First-principles data

compound & symmetry & system & functional & remark & result \\
\hline
MnTiO3 & R3c & neutral Mn vacancy, 40-atom cell & DFT-r2SCAN & - & net spin magnetisation per cell 3 μ_B; max. atomic spin moment m$_{s}$ 4.434 μ_B \\
monoclinic ZrHfLaNaO$_{6}$ & Cm & - & DFT-PBEsol & doubtful & directionally averaged hole effective mass (harmonic mean) 1.887 mₑ \\
tetragonal Si$_{5}$GeN$_{8}$ & I$\bar{4}$ & In atom occupying a Si lattice site (site 2 of 2), x_In = 10% & DFT-PBEsol & - & net spin magnetisation per cell 1 μ_B; max. atomic spin moment m$_{s}$ 0.076 μ_B \\
orthorhombic NbTaN$_{2}$ & Imm2 & - & PET-MAD-S 1.6 (machine-learned potential) & - & average volume per atom 10.8 Å3/atom \\
monoclinic GaInO$_{3}$(100) slab & - & 6.5 Å thick & HSE06@PBE & - & electron affinity χ 4.72 eV \\
monoclinic Ge$_{2}$Si$_{3}$ & C2/m & - & DFT-r2SCAN & - & shortest distance between non-H atoms 2.355 angstrom \\
trigonal In$_{2}$PSb & P3m1 & - & DFT-PBEsol & - & average volume per atom 29.8 Å3/atom \\
Ruddlesden-Popper Ba2ZrO4 & I4/mmm & (001) surface, 6.7 Å film & HSE06@PBE & - & computed band gap 3.99 eV \\
tetragonal SnHfSi$_{2}$O$_{8}$ & I$\bar{4}$m2 & - & DFT-PBE & - & CBM effective mass 0.41 mₑ \\
rhombohedral BiSbTe$_{3}$ & R3m & neutral Bi vacancy defect, cell size N$_{atoms}$ = 35 & HSEsol & doubtful: the step to a band edge, which was taken from another method's bands, may not hold here & computed occupied-unoccupied gap 0.000 eV \\
trigonal AlGa$_{2}$P$_{3}$ & P3m1 & neutral Al vacancy defect (site 2 of 2), cell size N$_{atoms}$ = 48 & DFT-PBEsol & doubtful: the moment doesn't fit the electron count, so bands are partly filled on this k-mesh & net spin magnetisation per cell 0.826 μ_B; max. atomic spin moment m$_{s}$ 0.190 μ_B \\
trigonal Ga$_{3}$InN$_{4}$ & P3m1 & neutral N vacancy defect (site 3 of 4), cell size N$_{atoms}$ = 32 & DFT-PBEsol & - & average outward displacement of the defect's nearest neighbors -0.029 angstrom; largest displacement of a host atom 0.139 angstrom \\